DFT results

DFT-HSE06 run on PdAu2TiO6 (space group C2/m) finished: computed min. direct gap = 2.21 eV